Within HSE06@PBE, Al3BiO6 (Cm) is found to have a calculated band gap Eg of 2.58 eV.
SrSbSe2F (P4/nmm) ((001) biaxial strain, ε = -2.4%) was studied in PBE+D3(BJ), where its perpendicular strain ε⊥ along the (001) normal equals 2.105 %.
W3Hf2N5 (P-6m2) was studied in PET-OMat-S (machine-learned potential), where its E_form equals -0.73 eV/atom.
TaLuLa2O7 (Cmmm) was studied in r2SCAN, where its average electron effective mass equals 0.59 m_0.
Ru2WNb2Ta (P4mm) was studied in PBEsol, where its volume equals 15.8 Å3/atom.
Within PBE+D3(BJ), β-molybdenum(IV) telluride ((001) biaxial strain, ε = +3%) is found to have a density of states within about 0.4 eV of the Fermi energy of 0.399 states/eV per atom, a strain energy per atom of 20.18 meV per atom and a mean in-plane stress (negative in compression) of 4.448 GPa.
Within MACE-MPA-0 (machine-learned potential), filled skutterudite Ru4CeP12 (remark: without LO-TO splitting) is found to have a highest phonon wavenumber at q = 0 (without LO–TO splitting) of 411 cm^-1.
Al2ScYN4 (Pmm2) was studied in PBE, where its calculated band gap Eg equals 0.83 eV.
Within PBE, ordered In0.5Al0.5Sb (P-4m2) is found to have a calculated band gap Eg of 0.52 eV.
PtCo2Fe3 (P4/mmm) ((001) biaxial strain, ε = -2.25%) was studied in PBE, where its density of states within about 0.4 eV of the Fermi energy equals 1.054 states/eV per atom, its spin polarization P close to the Fermi level equals -42.09 % and its maximum atom-resolved spin moment equals 2.709 Bohr magnetons.
Within PET-OMat-S+D3(BJ) (machine-learned potential), Mg3SSeTe (P3m1) (remark: without LO-TO splitting) is found to have a highest phonon wavenumber at q = 0 (without LO–TO splitting) of 377 cm^-1.
SbGa2AlN4 (P-42m) was studied in PET-OMat-S (machine-learned potential), where its E_form equals -0.20 eV/atom.
Within optB88-vdW, TiHfN (Cmmm) (-1.5% axial strain in the [100] direction) is found to have a density of states within about 0.2 eV of the Fermi energy of 0.461 states/eV per atom, a strain energy per atom of 3.236 meV per atom and a σ (uniaxial, tension positive) of -4.986 GPa.
Within PBE, W2TaGe3Si3 (Cm) (remark: doubtful: it includes the strain energy of another functional's geometry) is found to have an E_form of -0.16 eV/atom.
MgZnO2 (P3m1) (+2% biaxial strain in the (0001) plane) was studied in LDA, where its volume equals 11.8 Å3/atom.
Al3PAs2 (Imm2) was studied in MACE-MPA-0 (machine-learned potential), where its Hill shear modulus equals 38.94 GPa, its modulus of elasticity (Hill average) equals 102.0 GPa, its Voigt-Reuss-Hill Poisson ratio ν_VRH equals 0.309, its calculated Vickers hardness (empirical relation) equals 5.880 GPa, its polycrystalline P-wave velocity equals 6.610 km s⁻¹ and its vt (polycrystal) equals 3.472 km s⁻¹.